{"compound": "HfSiO4 on Si(001)", "system": "O atom (bonded to 2 Si at 1.67 to 1.68 Å with an angle of 139°; 1.7 Å from the defect's centre; at the interface) at a Si dangling bond (backed by two Si and one O) (charge 0; spin moment 1 μB; 0.7 Å into the Si from the interface) in a stack", "method": "HSE06 ΔSCF", "remark": "atoms' shifts narrowly missed their lab check; one small model of the interface; the mean of any spin-split line", "XPS binding-energy shift of O 1s from the same atom's defect-free value [eV]": -0.08}
{"compound": "amorphous HfO2 on amorphous In3GaZn2O8", "system": "O atom (bonded to 2 In at 2.15 to 2.17 Å and 2 Hf at 2.22 to 2.33 Å; 4.5 Å from the defect's centre; 0.8 Å into the amorphous In3GaZn2O8 from the interface) at an O vacancy (charge +2; 0.1 Å into the amorphous HfO2 from the interface) in a stack", "method": "PBEsol ΔSCF on HSE06 geometries", "remark": "atoms' shifts narrowly missed their lab check; one small model of the interface; includes a wider rearrangement of the stack; atoms move off their sites", "XPS binding-energy shift of O 1s from the same atom's defect-free value [eV]": 0.20, "initial-state term of ΔEB(O 1s) relative to the same atom in the defect-free model [eV]": 0.04, "final-state term of ΔEB(O 1s) relative to the same atom in the defect-free model [eV]": 0.16}
{"compound": "amorphous Ga-Zn oxide (Ga:Zn = 1:5)", "system": "O atom (neighbours Zn at 1.80 Å (which has 3 O), Ga at 1.91 Å (4 O), Zn at 2.08 Å (4 O); 2.21 Å from the defect) at an O vacancy (charge +2; the missing O was bonded to 1 Ga and 3 Zn; nearest metals Ga at 2.0 Å, Zn at 2.1 Å, Zn at 2.6 Å, Zn at 2.7 Å and Ga at 3.2 Å)", "method": "LAK ΔSCF on r²SCAN geometries", "remark": "not checked against measurements; a learned potential made the glass; without the cell's charged background, about 0.2 eV higher per unit of positive charge", "ΔBE(O 1s) relative to the O mean in the defect-free film [eV]": 0.91}
{"compound": "amorphous Ga-Zn oxide (Ga:Zn = 5:1)", "system": "O atom (neighbours Ga at 1.78 Å (which has 4 O), Ga at 1.83 Å (6 O); 3.28 Å from the defect) at an O vacancy holding one H (charge +1; as H on metal; the missing O was bonded to 3 Ga; nearest metals Ga at 1.6 Å, Ga at 1.9 Å, Ga at 3.0 Å, Ga at 3.2 Å and Ga at 3.6 Å)", "method": "LAK ΔSCF on r²SCAN geometries", "remark": "not checked against measurements; a learned potential made the glass; includes a lasting rearrangement of the glass; without the cell's charged background, about 0.2 eV higher per unit of positive charge", "ΔBE(O 1s) relative to the O mean in the defect-free film [eV]": -1.25}
{"compound": "bare W(110)", "system": "O atom (bonded to H and O) of intact adsorbed H2O2, coverage 0.88 per nm²", "method": "PBEsol ΔSCF on r²SCAN+rVV10 geometries", "remark": "not checked against measurements; at best metastable, as a reacted form is lower", "vacuum-referenced O 1s binding-energy shift ΔEb (adsorbate-free work function φ added) from O attached to H and O in gaseous H₂O₂ [eV]": -4.95}
{"compound": "(101) face of alpha-cristobalite SiO₂ carrying 4.9 hydroxyls per square nanometre as single silanols", "system": "O atom (in C3H9O2Si; bonded to C and Si; accepting an H bond from O; one of 2 alike) of the adsorbed product of the step O-H* + SiMe(OMe)3 → O-SiMe(OMe)2* + MeOH, adsorbate coverage of 0.61 per nm²", "method": "PBEsol ΔSCF on r²SCAN+rVV10 geometries", "remark": "not checked against measurements; the product may have lower forms", "core-level O 1s binding-energy shift (relative to O bonded to C and Si in gaseous SiMe(OMe)3) [eV]": 0.56}
{"compound": "dimerized (100) surface of Si₀.₅Ge₀.₅ with (2×1) periodicity and one chlorine atom adsorbed on each dimer atom", "system": "O atom (bonded to 2 Si of the surface) of reacted N2O (split into N2 (with no bond to the surface) and O (on Si)), adsorbate coverage of 0.82 per nm²", "method": "PBEsol ΔSCF on r²SCAN+rVV10 geometries", "remark": "not checked against measurements; one random arrangement of the alloy; other products may be lower", "O 1s binding energy minus that of O bonded to N in gaseous N₂O [eV]": -4.70}
{"compound": "bixbyite In₂O₃", "space_group": "Ia3̄", "system": "Sn-Zn pair (Sn_In–Zn_In), charge 0, on the In site with 6 O at 2.13 to 2.23 Å and the In site with 6 O at 2.18 Å, atom: O with 1 Sn at 2.05 Å, 2 In at 2.13 to 2.21 Å and 1 Zn at 2.41 Å, 2.1 Å from the defect", "method": "HSE06 ΔSCF on r²SCAN geometries", "remark": "such values missed their lab check", "ΔEB(O 1s) relative to the perfect crystal [eV]": -0.07}
{"compound": "monoclinic HfO2(010) between Mo(110) electrodes with 5.6 more O per nm²", "system": "O atom (bonded to 1 Hf at 2.10 Å and 3 Mo at 2.11 to 2.29 Å; 2.2 Å from the defect's centre; 1.5 Å into the monoclinic HfO2(010) from the electrode's outer plane) at an O vacancy (1.7 Å into the monoclinic HfO2(010) from the electrode's outer plane) in a stack", "method": "PBEsol ΔSCF on r²SCAN geometries", "remark": "atoms' shifts narrowly missed their lab check; one small model of the interface; the shift's zero is unsure by a few tenths of an eV", "oxygen 1s core-electron binding energy relative to its average between 3 and 5.5 Å from the metal in defect-free monoclinic HfO₂(010) [eV]": -0.13, "O 1s ΔBE, initial-state part (ref. mean line 3–5.5 Å from the metal in defect-free m-HfO₂(010)) [eV]": 0.77, "final-state term of ΔEB(O 1s) relative to the mean EB at 3–5.5 Å from the metal in defect-free monoclinic HfO₂(010) [eV]": -0.90}
{"compound": "orthorhombic Hf0.5Zr0.5O2(100) on amorphous SiO2", "system": "O atom (bonded to 1 Si at 1.64 Å, 1 Zr at 2.18 Å and 1 Hf at 2.35 Å; 3.9 Å from the defect's centre; 0.3 Å into the orthorhombic Hf0.5Zr0.5O2 from the interface) at an O vacancy with added 2 H (charge -2; 0.1 Å into the amorphous SiO2 from the interface) in a stack", "method": "HSE06 ΔSCF", "remark": "atoms' shifts narrowly missed their lab check; one small model of the interface; the alloy is an ordered stand-in", "XPS binding-energy shift of O 1s from the same atom's defect-free value [eV]": -0.47}
{"compound": "bare monoclinic HfO2(001)", "system": "O atom (bonded to H and O, and to Hf of the surface) of intact adsorbed H2O2, coverage 0.95 per nm²", "method": "r²SCAN ΔSCF on r²SCAN+rVV10 geometries", "remark": "not checked against measurements; the surface is metastable, as it has a lower form; at best metastable, as a reacted form is lower; a bond of the surface opens; less sure, as electrons probably drifted into a level that the hole pulls down", "O 1s XPS chemical shift vs. O bonded to both H and O in the free H₂O₂ molecule [eV]": 0.27, "core-hole screening contribution to the O 1s binding-energy shift relative to O bonded to H and O in gaseous H₂O₂ [eV]": -2.28}
{"compound": "Al₂O₃ layer on the (0001) surface of GaN", "system": "O atom (bonded to 3 Al at 1.79 to 1.85 Å; 2.6 Å from the defect's centre; 1.1 Å into the amorphous Al2O3 from the interface at the N face (000-1) of GaN) at an N vacancy (charge +1; 0.9 Å into the GaN from the interface at the N face (000-1) of GaN) in a stack", "method": "HSE06 ΔSCF", "remark": "atoms' shifts narrowly missed their lab check; one small model of the interface; the glass has partly ordered", "oxygen 1s binding energy minus its average over the interior of the amorphous Al₂O₃ lacking the defect [eV]": 1.09}